Relaxed structures from a DFT study of interstitial C near the interface of Al2O3 on 4H-SiC(0001)

They can include metastable forms and reference structures, such as a clean host or a free molecule. Learned potentials proposed many of the starting structures, and made any amorphous part.

A periodic cell (Al100C151H8O162Si150, charge -2), relaxed in HSE06:
571
Lattice="10.6706 11.0892 0 -11.5242 11.0892 0 0.2194 0.2714 24.2736" pbc="T T T"
C -3.347 11.872 0.147
C 7.725 11.871 0.139
C -0.78 3.08 0.226
C -3.787 3.748 0.225
C -4.62 6.656 0.239
C 0.431 8.2 0.21
C -5.524 9.62 0.196
C 5.563 9.626 0.221
C -4.217 14.814 0.233
C -7.249 15.516 0.198
C 3.854 15.533 0.198
C -5.067 17.74 0.216
C -0.018 19.292 0.201
C 0.037 0.077 0.284
C -7.678 7.51 0.291
C 3.428 7.553 0.341
C -2.422 8.917 0.272
C -8.525 10.468 0.271
C 2.604 10.511 0.319
C -0.396 11.208 0.299
C -6.358 12.599 0.328
C 4.74 12.615 0.348
C -1.21 14.171 0.257
C -2.886 19.986 0.289
C 2.203 2.326 0.37
C 1.277 5.244 0.382
C -1.645 5.98 0.437
C 1.786 13.438 0.386
C 0.847 16.325 0.373
C -2.082 17.061 0.433
Si -2.5 2.511 0.792
Si -6.364 6.192 0.785
Si 4.725 6.19 0.776
Si -4.209 8.403 0.803
Si 6.862 8.394 0.808
Si -5.043 11.349 0.809
Si 6.04 11.347 0.827
Si -2.925 13.598 0.813
Si 0.446 1.829 0.876
Si -3.373 5.449 0.914
Si 1.694 7.021 0.878
Si -7.189 9.206 0.911
Si -10.243 9.89 0.879
Si 0.866 9.916 0.85
Si -2.102 10.683 0.893
Si 8.98 10.669 0.86
Si 0.028 12.937 0.906
Si -5.923 14.351 0.86
Si 5.178 14.364 0.862
Si -3.813 16.531 0.894
Si 1.256 18.106 0.863
Si 2.623 4.05 0.996
Si -1.187 7.7 0.995
Si 3.911 9.234 0.964
Si -8.045 12.152 0.983
Si 3.058 12.183 1.024
Si 2.201 15.154 1.01
Si -1.632 18.783 0.993
Si -0.4 4.739 1.061
Si -0.834 15.83 1.066
C -2.506 2.523 2.725
C -6.369 6.23 2.717
C 4.722 6.228 2.715
C -4.199 8.441 2.722
C 6.887 8.434 2.728
C -5.065 11.385 2.732
C 6.03 11.392 2.743
C -2.933 13.608 2.742
C 0.481 1.801 2.773
C 2.604 4.026 2.846
C -3.373 5.475 2.796
C 1.744 6.976 2.782
C -1.222 7.71 2.849
C -7.218 9.207 2.784
C 3.882 9.225 2.826
C -10.194 9.923 2.773
C 0.903 9.94 2.761
C -2.086 10.668 2.782
C 9.012 10.667 2.758
C -8.062 12.146 2.828
C 0.06 12.904 2.799
C -5.931 14.356 2.762
C 5.169 14.367 2.765
C -3.806 16.56 2.787
C 1.311 18.06 2.773
C -1.655 18.793 2.848
C -0.389 4.742 2.889
C 3.039 12.166 2.86
C 2.182 15.124 2.858
C -0.817 15.835 2.896
Si -1.238 1.302 3.388
Si -2.11 4.236 3.431
Si -5.087 5.002 3.396
Si 3.035 5.761 3.415
Si -2.944 7.208 3.409
Si -5.92 7.952 3.362
Si 5.169 7.953 3.373
Si -8.922 8.692 3.409
Si 2.173 8.705 3.416
Si -0.801 9.446 3.421
Si -3.791 10.164 3.387
Si 7.304 10.162 3.377
Si -6.762 10.912 3.413
Si 4.335 10.926 3.44
Si -9.779 11.646 3.411
Si 1.321 11.655 3.429
Si -1.661 12.395 3.406
Si -4.641 13.116 3.372
Si 6.458 13.123 3.369
Si -7.623 13.879 3.432
Si -2.54 15.326 3.435
Si -5.519 16.087 3.388
Si 2.61 16.857 3.418
Si -3.378 18.291 3.404
Si -1.236 20.529 3.412
Si 0.901 3.51 3.456
Si 0.054 6.481 3.46
Si 3.478 13.891 3.453
Si 0.476 14.609 3.472
Si -0.376 17.571 3.463
C -1.235 1.307 5.287
C 0.904 3.513 5.33
C -2.098 4.252 5.312
C -5.086 5.004 5.29
C 3.033 5.747 5.305
C 0.049 6.476 5.332
C -2.948 7.216 5.297
C -5.928 7.954 5.269
C 5.164 7.953 5.278
C -8.917 8.691 5.301
C 2.174 8.695 5.307
C -0.801 9.445 5.309
C -3.796 10.167 5.283
C 7.302 10.168 5.273
C -6.779 10.911 5.298
C 4.319 10.92 5.317
C -9.773 11.648 5.298
C 1.326 11.649 5.316
C -1.662 12.397 5.301
C -4.651 13.123 5.278
C 6.449 13.131 5.272
C -7.631 13.871 5.315
C 3.466 13.877 5.333
C 0.479 14.606 5.343
C -2.527 15.34 5.321
C -5.514 16.09 5.286
C 2.609 16.841 5.308
C -0.375 17.566 5.337
C -3.374 18.3 5.293
C -1.232 20.531 5.297
Si 0.472 1.788 5.927
Si 2.612 4.018 5.933
Si -0.385 4.748 5.937
Si -3.377 5.492 5.92
Si -6.356 6.237 5.924
Si 4.739 6.235 5.92
Si 1.753 6.971 5.941
Si -1.239 7.715 5.923
Si -4.228 8.448 5.914
Si 6.872 8.446 5.901
Si -7.206 9.184 5.917
Si 3.883 9.19 5.923
Si 0.904 9.927 5.944
Si -2.091 10.67 5.919
Si 9.006 10.669 5.904
Si -5.072 11.399 5.911
Si 6.029 11.408 5.908
Si -8.063 12.142 5.918
Si 3.034 12.144 5.944
Si 0.045 12.878 5.94
Si -2.953 13.618 5.928
Si 8.147 13.621 5.917
Si -5.92 14.365 5.917
Si 5.179 14.367 5.925
Si 2.186 15.115 5.946
Si -0.812 15.837 5.945
Si -3.807 16.58 5.921
Si 1.33 18.059 5.946
Si -1.666 18.803 5.918
Si 0.475 21.012 5.92
C 0.478 1.787 7.806
C 2.612 4.014 7.816
C -0.384 4.747 7.815
C -3.369 5.497 7.796
C 4.738 6.234 7.804
C 1.749 6.96 7.818
C -1.243 7.716 7.793
C -4.235 8.449 7.796
C 6.87 8.45 7.778
C -7.212 9.186 7.809
C 3.877 9.192 7.813
C 0.909 9.917 7.826
C -2.094 10.67 7.8
C 9.008 10.671 7.784
C -5.082 11.398 7.793
C 6.022 11.407 7.781
C -8.064 12.143 7.799
C 3.031 12.144 7.825
C 0.047 12.874 7.815
C -2.959 13.621 7.814
C 8.145 13.625 7.796
C -5.918 14.371 7.804
C 5.181 14.369 7.808
C 2.183 15.113 7.824
C -0.813 15.837 7.823
C -3.801 16.589 7.803
C 4.314 17.323 7.809
C 1.327 18.051 7.827
C -1.666 18.806 7.793
C 0.479 21.006 7.799
Si 2.188 2.287 8.435
Si -0.817 3.015 8.424
Si 4.321 4.508 8.438
Si -1.666 5.995 8.433
Si -4.647 6.721 8.441
Si 6.444 6.734 8.43
Si 3.453 7.465 8.443
Si 0.461 8.189 8.442
Si -2.53 8.942 8.427
Si 8.573 8.947 8.412
Si -5.506 9.678 8.45
Si 5.595 9.682 8.411
Si -8.492 10.422 8.439
Si -0.377 11.142 8.44
Si -3.387 11.89 8.431
Si 7.722 11.899 8.412
Si -6.352 12.64 8.416
Si 4.747 12.641 8.432
Si 1.756 13.387 8.445
Si -1.244 14.102 8.431
Si 3.897 15.595 8.447
Si -2.092 17.086 8.433
Si 0.043 19.282 8.434
Si -0.802 22.234 8.418
Si 1.323 5.234 8.454
Si 2.605 10.427 8.494
Si -4.219 14.879 8.456
Si 6.883 14.877 8.451
Si 0.893 16.327 8.471
Si 3.034 18.551 8.452
C -0.826 2.999 10.296
C -1.657 6.003 10.299
C -4.646 6.718 10.313
C 6.439 6.745 10.312
C 3.437 7.461 10.322
C 0.454 8.166 10.318
C -2.543 8.947 10.296
C 8.569 8.954 10.295
C 5.597 9.681 10.278
C -8.496 10.433 10.338
C -0.373 11.123 10.32
C -3.407 11.885 10.321
C 7.715 11.897 10.288
C 4.756 12.647 10.302
C -6.353 12.652 10.285
C -9.328 13.379 10.339
C 1.756 13.403 10.318
C -1.257 14.086 10.304
C -7.2 15.59 10.335
C 3.903 15.585 10.338
C -2.083 17.102 10.3
C 3.024 18.551 10.345
C 0.045 19.275 10.316
C -0.795 22.221 10.296
C 1.319 5.211 10.356
C -5.518 9.68 10.353
C 2.604 10.437 10.429
C -4.209 14.905 10.377
C 6.896 14.896 10.359
C 0.879 16.317 10.381
Si 0.471 1.777 10.884
Si 2.618 4.011 10.94
Si -0.424 4.733 10.933
Si 4.736 6.247 10.928
Si 1.733 6.941 10.941
Si -1.269 7.721 10.937
Si 6.864 8.463 10.909
Si -7.221 9.186 10.949
Si -2.104 10.658 10.892
Si 9.002 10.682 10.882
Si 6.008 11.399 10.909
Si -8.043 12.158 10.934
Si 0.057 12.864 10.885
Si -2.962 13.603 10.887
Si 8.134 13.609 10.895
Si -5.908 14.364 10.923
Si 5.204 14.356 10.933
Si -0.867 15.819 10.949
Si 4.331 17.32 10.937
Si -1.669 18.82 10.921
Si 0.473 20.986 10.936
Si -3.334 5.554 11.015
Si -4.241 8.432 10.976
Si 3.91 9.176 10.954
Si 0.884 9.864 10.982
Si -5.116 11.406 10.963
Si 3.049 12.213 11.01
Si 2.192 15.113 10.961
Si -3.772 16.676 10.999
Si 1.313 18.04 10.959
H 0.5 1.729 12.357
H 4.73 6.218 12.415
H 0.09 12.825 12.356
H 4.319 17.31 12.424
O -0.563 4.643 12.511
O -2.05 10.693 12.523
O 9.083 10.743 12.513
O 5.991 11.305 12.537
O -3.052 13.499 12.547
O -1.079 15.723 12.526
O 2.778 3.976 12.623
O -3.179 5.736 12.633
O 1.764 6.881 12.58
O -1.441 7.861 12.581
O -4.246 8.301 12.571
O 6.846 8.49 12.593
O 4.129 9.094 12.554
O -7.318 9.304 12.593
O 0.763 9.568 12.599
O -5.309 11.508 12.607
O -7.904 12.235 12.607
O 3.084 12.549 12.579
O 8.041 13.54 12.556
O -5.912 14.241 12.594
O 5.247 14.272 12.595
O 2.365 15.196 12.624
O -3.682 16.976 12.59
O 1.373 18.044 12.605
O -1.786 18.991 12.566
O 0.447 20.79 12.579
Al 5.616 9.725 13.321
Al -3.065 7.407 13.53
Al -6.828 10.864 13.507
Al -7.493 13.911 13.535
Al 3.66 13.934 13.54
Al -3.384 18.514 13.537
Al -1.338 20.519 13.645
Al -1.724 4.016 13.668
Al -0.995 9.33 13.676
Al -4.601 13.318 13.678
Al -2.112 14.961 13.71
Al 1.595 19.562 13.658
Al 1.739 8.295 13.768
Al -1.923 11.992 13.78
Al 9.135 12.104 13.765
Al 6.482 13.426 13.81
Al 2.53 5.236 14.004
Al 2.17 16.422 13.984
O -0.744 2.565 14.149
O -1.123 13.539 14.139
O -0.596 10.976 14.4
O 10.47 11.082 14.41
O 2.453 9.818 14.548
O -3.777 14.765 14.529
O -2.792 19.975 14.545
O -3.351 3.763 14.581
O -2.513 8.905 14.596
O -8.364 10.082 14.601
O -3.541 12.037 14.596
O -6.435 12.856 14.593
O 3.939 4.245 14.735
O 2.706 6.88 14.735
O 7.58 12.168 14.652
O 4.809 13.046 14.674
O 3.529 15.412 14.746
O 2.451 18.099 14.716
O 0.21 8.431 14.756
O 0.076 19.875 14.755
Al -10.027 10.932 14.892
Al 1.119 10.993 14.872
O -9.514 12.642 14.94
O 1.236 4.403 14.988
O -1.34 5.163 15.036
O 1.611 12.673 14.963
O 0.874 15.543 14.986
Al 0.689 2.665 15.132
O -5.919 10.362 15.121
Al 0.315 13.797 15.115
O -1.697 16.027 15.131
O -3.481 6.779 15.224
O -3.679 17.777 15.181
C 5.57 9.855 15.262
Al -3.122 5.11 15.71
Al -3.51 16.102 15.705
Al -4.405 11.105 15.77
O 6.355 8.739 15.899
Al 3.691 9.496 15.853
Al 6.82 11.243 15.935
Al 0.107 5.378 15.981
Al -7.263 9.527 16.049
Al -0.257 16.463 16.013
Al -3.387 19.451 16.139
Al -2.987 8.331 16.21
Al 4.323 12.384 16.223
Al -6.785 12.382 16.257
Al -7.074 15.378 16.43
Al 4.003 15.384 16.438
Al 2.714 7.023 16.494
Al 2.39 18.174 16.479
Al 0.277 8.501 16.557
O -10.538 10.574 16.647
O 0.527 10.563 16.6
O 0.519 17.919 16.57
Al -0.069 19.65 16.588
O -0.191 2.264 16.695
O 0.877 6.765 16.693
O -0.54 13.382 16.679
O -5.287 15.343 16.729
O -6.586 7.921 16.814
O -8.799 8.806 16.846
O 2.139 8.754 16.785
O 5.777 15.442 16.794
O 4.248 7.826 16.861
O -3.751 9.951 16.909
O 3.376 11.024 16.866
O -5.116 12.401 16.873
O -7.599 11.017 17.026
O 5.933 12.496 16.977
O 7.786 10.415 17.121
O 3.574 13.77 17.139
O -1.815 19.535 17.105
O 3.184 5.354 17.181
O -1.452 8.377 17.171
O -7.472 13.762 17.151
O -2.209 5.022 17.315
O 2.795 16.545 17.276
O -2.682 16.019 17.361
Al 5.787 8.181 17.49
Al 0.237 0.832 17.608
O 0.343 4.554 17.603
Al -0.18 11.906 17.582
O -3.841 7.377 17.699
Al -4.648 13.955 17.713
Al 6.409 14.034 17.728
O -0.081 15.72 17.669
O -4.192 18.481 17.695
Al -1.084 3.5 17.793
Al 1.918 10.278 17.793
Al -9.163 10.368 17.842
Al -1.48 14.556 17.778
O -2.971 13.582 18.105
O 8.082 13.68 18.145
Al -5.493 7.71 18.198
Al 1.886 4.989 18.345
Al -2.466 6.445 18.345
O 1.436 11.985 18.421
O -9.654 12.1 18.355
Al -3.008 17.416 18.392
O -1.446 11.1 18.538
Al 1.455 16.158 18.452
Al -8.241 13.114 18.605
Al 2.813 13.088 18.574
O 0.547 9.015 18.674
O 5.623 9.57 18.69
Al -4.009 10.242 18.683
O 0.122 20.036 18.652
Al 7.216 10.396 18.759
O 9.788 11.277 18.788
O -5.588 9.41 18.877
Al -1.67 19.996 18.929
Al -1.232 9.036 19.014
O 2.371 3.453 19.221
O 2.854 9.59 19.174
O 1.921 14.532 19.215
O -0.872 13.611 19.259
O -0.527 2.715 19.367
O -1.278 7.179 19.406
O -8.427 9.928 19.352
Al -2.334 12.424 19.434
O -5.347 14.434 19.366
O 5.716 14.523 19.388
O -1.787 18.204 19.393
O 1.734 6.299 19.531
O -5.754 6.413 19.528
O -6.926 12.192 19.505
O 4.135 12.181 19.502
Al 8.745 12.584 19.5
Al 1.806 8.144 19.567
O -2.971 9.217 19.616
Al 4.333 10.377 19.575
O -4.167 11.816 19.568
O 5.11 6.174 19.661
O 8.221 9.294 19.667
Al -6.813 10.388 19.68
O 6.935 11.933 19.691
O 1.267 17.449 19.698
O -2.98 5.493 19.77
O -3.52 16.531 19.827
Al 1.342 19.447 19.851
Al -4.63 5.086 19.962
Al -5.191 16.11 20.01
Al 0.992 2.852 20.182
Al 0.57 13.854 20.186
Al -5.546 13.025 20.456
Al 5.513 13.092 20.455
O -7.715 8.086 20.611
Al -1.652 6.277 20.913
O -0.949 9.538 20.93
Al -2.176 17.328 20.94
Al 4.256 6.825 21.018
O 2.776 7.856 21.05
Al -6.666 6.859 21.072
O -10.028 12.444 21.063
O 1.179 12.429 21.088
O -1.325 20.707 21.085
O 0.717 4.228 21.223
O -1.817 12.063 21.168
O 0.247 15.224 21.226
O 4.383 10.112 21.336
O 9.149 12.207 21.292
Al 1.564 5.881 21.428
Al -2.62 9.145 21.408
O -6.593 10.274 21.443
Al 1.041 16.873 21.441
Al 8.458 9.153 21.462
Al 10.691 11.312 21.493
O 0.951 20.099 21.535
Al -0.147 11.115 21.555
O -7.079 13.584 21.631
O 4.032 13.649 21.616
O 2.993 16.545 21.629
O 3.36 5.407 21.701
O 0.012 6.932 21.653
O -0.558 17.901 21.721
O -3.324 18.446 21.729
O -4.648 5.127 21.802
O -2.79 7.36 21.752
O 5.576 7.761 21.834
O 1.166 9.73 21.832
O -4.247 13.344 21.797
O 6.766 13.424 21.839
O -5.355 7.848 21.857
O -5.112 16.107 21.867
O -1.827 4.711 22.025
Al -8.075 9.295 22.047
O -3.834 10.321 22
O 7.137 10.28 22.004
O -2.285 15.738 22.03
Al 2.854 9.415 22.124
Al -8.545 12.513 22.134
Al 2.625 12.574 22.152
Al -3.14 11.965 22.39
Al 7.75 11.964 22.404
Al -3.421 3.945 22.532
Al -0.047 8.552 22.523
Al 5.577 9.467 22.536
Al -5.355 9.57 22.507
Al -3.861 14.973 22.537
Al -4.742 17.799 22.542
Al -0.488 19.614 22.499
Al -4.206 6.76 22.586
Al -7.539 15.111 22.634
Al 3.548 15.162 22.637
Al -0.232 4.236 22.748
Al -0.697 15.278 22.761
O -8.337 10.941 23.044
O -1.742 9.162 23.148
O 2.922 11.081 23.122
O -11.119 11.4 23.148
O 2.612 2.805 23.19
O -7.534 8.053 23.152
O -0.291 11.675 23.18
O 2.214 13.933 23.21
O 0.775 16.356 23.239
O -2.236 20.199 23.171
O 1.172 5.335 23.252
O 3.656 8.368 23.276
H -6.155 12.864 23.508
H 4.927 12.878 23.53
H -1.382 6.294 23.622
H -1.801 17.379 23.619
